Task: estimate the r²SCAN result for the (010) surface of Ba2BeP2 [Ibam].
Answer: surface energy γ 0.33 J/m2

Task: estimate the r²SCAN result for a (001)-oriented surface of tetragonal TbNi2P2 [I4/mmm, tetragonal] (no spin).
Answer: surface energy γ 1.48 J/m2

Task: estimate the GGA-PBEsol result for a (001)-oriented surface of monoclinic Mg3Au6In [P2_1/m, monoclinic].
Answer: surface energy γ 0.85 J/m2

Task: estimate the r2SCAN+rVV10 result for a (120)-oriented surface of orthorhombic La5Au2As [Pbam, orthorhombic].
Answer: surface energy γ 0.91 J/m2

Q: What does r²SCAN give for a (10-11)-oriented surface of trigonal KLa12Ag3Ge4S28 [P3, trigonal] (remark: may be polar)?
A: The surface energy γ is 0.68 J/m2.

Q: What does r2SCAN+rVV10 give for a (100)-oriented surface of tetragonal CaB4 (calcium tetraboride) [P4/mbm, tetragonal]?
A: The surface energy γ is 2.34 J/m2.

Q: What does r²SCAN give for a (013)-oriented surface of orthorhombic Zr3NiAs2 [Pnma, orthorhombic] (no spin)?
A: The surface energy γ is 1.44 J/m2.

Task: estimate the r²SCAN result for a (21-30)-oriented surface of hexagonal Nb2Mn3Co [P6_3/mmc, hexagonal].
Answer: surface energy γ 2.49 J/m2

Task: estimate the r²SCAN result for a (321)-oriented surface of tetragonal BaCd11 [I4_1/amd, tetragonal].
Answer: surface energy γ 0.71 J/m2

Task: estimate the r²SCAN result for the (100) surface of NiSiO3 [C2/c].
Answer: surface energy γ 1.20 J/m2

Task: estimate the r2SCAN+rVV10 result for a (01-12)-oriented surface of rhombohedral Zr3O [R-3c, rhombohedral].
Answer: surface energy γ 2.21 J/m2

Task: estimate the r²SCAN result for a (110)-oriented surface of monoclinic AgGe2SbTe4 [Pm, monoclinic].
Answer: surface energy γ 0.27 J/m2

Q: What does r2SCAN+rVV10 give for a (0001)-oriented surface of rhombohedral CsK2Au3Sb2 [R-3m, rhombohedral] (remark: may be polar)?
A: The surface energy γ is 0.46 J/m2.

Q: What does r²SCAN give for a (211)-oriented surface of tetragonal Ag16MgZn7Si8Se32 [I-4, tetragonal]?
A: The surface energy γ is 0.41 J/m2.

Q: What does r²SCAN give for a (112)-oriented surface of triclinic Ag16ScAl15Se8S24 [P1, triclinic]?
A: The surface energy γ is 0.52 J/m2.

Q: What does r²SCAN give for the (111) surface of KBi5Nb4O18 [Cm]?
A: The surface energy γ is 0.81 J/m2.

Task: estimate the r²SCAN result for a (001)-oriented surface of orthorhombic Pd4PbSb3 [Imm2, orthorhombic].
Answer: surface energy γ 0.80 J/m2

Task: estimate the r²SCAN result for a (010)-oriented surface of orthorhombic Cd3ZnO4 [Pmn2_1, orthorhombic].
Answer: surface energy γ 0.92 J/m2

Task: estimate the r2SCAN+rVV10 result for the (110) surface of Au3Pb2 [Fdd2].
Answer: surface energy γ 0.70 J/m2

Task: estimate the r²SCAN result for a (010)-oriented surface of monoclinic Ti3SnO8 [P2, monoclinic].
Answer: surface energy γ 1.33 J/m2

Task: estimate the r²SCAN result for the (021) surface of PtSi15B8P8 [C2].
Answer: surface energy γ 1.54 J/m2

Q: What does r2SCAN+rVV10 give for a (11-1)-oriented surface of monoclinic Ag2HgGeSeS3 [Cm, monoclinic] (remark: perhaps lowered by a distortion)?
A: The surface energy γ is 0.45 J/m2.

Task: estimate the r²SCAN result for a (01-13)-oriented surface of trigonal Zr3Co [P-3m1, trigonal].
Answer: surface energy γ 1.49 J/m2

Q: What does r²SCAN give for a (22-3)-oriented surface of monoclinic BeGeAsP [Cc, monoclinic]?
A: The surface energy γ is 1.06 J/m2.

Q: What does r²SCAN give for a (151)-oriented surface of orthorhombic TiGaGe [Cmcm, orthorhombic]?
A: The surface energy γ is 1.27 J/m2.

Task: estimate the RPBE result for the (110) surface of BaRu4Sn6 [I-42m].
Answer: surface energy γ 0.91 J/m2

Task: estimate the r2SCAN+rVV10 result for a (304)-oriented surface of monoclinic PSe [P2_1/c, monoclinic].
Answer: surface energy γ 0.15 J/m2

Task: estimate the r2SCAN+rVV10 result for a (010)-oriented surface of orthorhombic Pb5Bi3 [Amm2, orthorhombic].
Answer: surface energy γ 0.46 J/m2

Task: estimate the r²SCAN result for a (311)-oriented surface of cubic Y16TiRh15 [Fm-3m, cubic].
Answer: surface energy γ 1.43 J/m2

Q: What does r2SCAN+rVV10 give for the (101) surface of Ba2CuScO4 [P4/mmm]?
A: The surface energy γ is 1.05 J/m2.

Q: What does r²SCAN give for the (103) surface of Sc4AgZn3 [P4/mmm]?
A: The surface energy γ is 1.50 J/m2.

Q: What does r²SCAN give for a (211)-oriented surface of tetragonal MnFe8 [I4/mmm, tetragonal]?
A: The surface energy γ is 2.54 J/m2.